Task: estimate the HSE result for GaSbO4 (gallium antimonate) (C2/m).
Answer: lattice parameter a 12.39 Å, lattice parameter b 3.860 Å, unit-cell edge length c 6.512 Å, ρ_calc 5.699 g cm⁻³, mean distance to the closest neighbouring atom 1.898 Å and angle between the a and c axes of the conventional cell 107.1 deg
In experiments on GaSbO4 (rutile, P42/mnm), the density is 6.54 g/cm³.

Q: What does r²SCAN give for a Mg dopant on a Sc site (Mg_Sc) in ScZr3Ru4 (R-3m) (1 in every 4 substituted)?
A: The lattice parameter a is 4.580 Å, the unit-cell edge length c is 22.41 Å, the mean distance between the dopant and its 8 nearest neighbours is 2.833 Å and the ΔV/V (per-atom volumes) is -0.605 %.

Q: What does r²SCAN give for an In dopant on a Ge site (In_Ge) in BaPdSiGe2 (I4mm) (1 in every 10 substituted)?
A: The lattice parameter a is 4.560 Å, the unit-cell edge length c is 10.30 Å, the mean distance between the dopant and its 4 nearest neighbours is 2.741 Å and the ΔV/V (per-atom volumes) is 1.664 %.

Q: What does r²SCAN give for ScIn2GaN4 (C2/m)?
A: The lattice parameter a is 10.57 Å, the lattice parameter b is 3.197 Å and the unit-cell edge length c is 5.544 Å.

Q: What does r²SCAN give for a Ni dopant on a Rh site (Ni_Rh) in LiScRhSb (F-43m) (1 in every 8 substituted)?
A: The lattice parameter a is 6.399 Å, the mean distance between the dopant and its 8 nearest neighbours is 2.737 Å and the ΔV/V (per-atom volumes) is -0.361 %.

Q: What does r²SCAN give for Sc3Hf2N4 (C2/m)?
A: The lattice parameter a is 5.540 Å, the lattice parameter b is 3.197 Å, the unit-cell edge length c is 13.26 Å, the ρ_calc is 7.825 g cm⁻³, the mean distance to the closest neighbouring atom is 2.240 Å and the average distance from Hf to its 6 nearest neighbors is 2.253 Å.

Task: estimate the r²SCAN result for CaZn4Si3 (P4/mmm).
Answer: lattice parameter a 4.239 Å and unit-cell edge length c 7.756 Å

Q: What does r²SCAN give for ZrNb3Fe8 (R3m)?
A: The lattice parameter a is 4.912 Å and the unit-cell edge length c is 24.09 Å.

Q: What does r²SCAN give for a Ge dopant on a P site (Ge_P) (site 2 of 3) in Al5P3AsSb (R3m) (1 in every 12 substituted)?
A: The lattice parameter a is 3.988 Å, the unit-cell edge length c is 49.54 Å, the mean distance between the dopant and its 4 nearest neighbours is 2.424 Å and the ΔV/V (per-atom volumes) is 0.492 %.

Q: What does r²SCAN give for V2Pd5 (C2/c)?
A: The lattice parameter a is 12.26 Å, the lattice parameter b is 4.730 Å, the unit-cell edge length c is 7.073 Å, the ρ_calc is 10.30 g cm⁻³, the mean distance to the closest neighbouring atom is 2.667 Å and the angle between the a and c axes of the conventional cell is 94.34 deg.

Q: What does HSE give for a Ta dopant on a vanadium site (Ta_V) in Mg3VO4 (Cmmm) (1 in every 4 substituted)?
A: The lattice parameter a is 6.059 Å, the lattice parameter b is 8.536 Å, the unit-cell edge length c is 2.964 Å, the mean distance between the dopant and its 6 nearest neighbours is 2.214 Å and the ΔV/V (per-atom volumes) is 1.375 %.

Q: What does GGA-PBEsol give for an Ir dopant on a Pt site (Ir_Pt) (site 1 of 3) in Fe2Co3Pt5 (P4/mmm) (5% Ir doping)?
A: The lattice parameter a is 2.671 Å, the unit-cell edge length c is 18.41 Å, the mean distance between the dopant and its 12 nearest neighbours is 2.614 Å and the ΔV/V (per-atom volumes) is -0.140 %.

Q: What does r²SCAN give for O substituting for N (next to 2 Al and 2 Ga) in Ga2Al2NP3 (Pm) (1 in 4)?
A: The lattice parameter a is 7.422 Å, the lattice parameter b is 3.790 Å, the unit-cell edge length c is 10.32 Å and the ΔV/V (per-atom volumes) is 2.491 %.

Q: What does r²SCAN give for SrGa6 (P4/mmm)?
A: The lattice parameter a is 4.334 Å and the unit-cell edge length c is 7.772 Å.

Q: What does r²SCAN give for Li3BiO4 (P2/c)?
A: The lattice parameter a is 5.186 Å, the lattice parameter b is 6.269 Å and the unit-cell edge length c is 5.277 Å.

Task: estimate the r²SCAN result for Pt substituting for Ni (site 2 of 5) in Co2PdNi5 (R3m) (5% Pt).
Answer: lattice parameter a 2.538 Å, unit-cell edge length c 49.12 Å, mean distance between the dopant and its 12 nearest neighbours 2.537 Å and ΔV/V (per-atom volumes) 1.527 %